| Formula | Space group | Case | Theory | Remark | Result |
|---|---|---|---|---|---|
| stannite Cu<sub>2</sub>CdSiTe<sub>4</sub> | I-42m | Be at the Cu position (BeCu), 1 in 8 | r²SCAN | - | substitution energy 0.76 eV |
| MoCr | Fd-3m | (001) surface, 12.0 Å film | WC | doubtful | magnetic moment 0.40 μB per atom |
| zirconium(IV) selenide | P6<sub>3</sub>/mmc | neutral Se vacancy (VSe) (site 2 of 2), 36-atom cell | r2SCAN+D3(BJ) | - | average outward relaxation of the first-neighbor shell around the defect 0.377 Å; max. displacement of host atoms 1.614 Å |
| ordered Cd<sub>0.8</sub>Hg<sub>0.2</sub>S<sub>0.4</sub>Te<sub>0.4</sub>Se<sub>0.2</sub> | Cm | - | Stillinger-Weber (force field) | - | bulk elastic modulus 51 GPa |
| Pb<sub>3</sub>S<sub>2</sub>Br<sub>2</sub> | C2/m | - | r²SCAN | - | reciprocal of the direction-averaged inverse hole effective mass 0.395 m_0 |
| Y<sub>3</sub>PdCu<sub>2</sub> | P4/mmm | neutral Cu vacancy (VCu), 24-atom cell, from the pure elements | GGA-PBEsol | - | energy of formation 1.01 eV |
| ScZrS | P4/nmm | (100) surface, 9.0 Å film | r2SCAN+SOC | - | mean density of states in a window of roughly ±0.2 eV centred on E<sub>F</sub> 0.863 states/eV per atom |
| NiZn<sub>2</sub>Al<sub>6</sub> | P-62m | (10-10) surface plane, 11.9 Å film | MGGAC | - | mean density of states in a window of roughly ±0.2 eV centred on E<sub>F</sub> 0.303 states/eV per atom |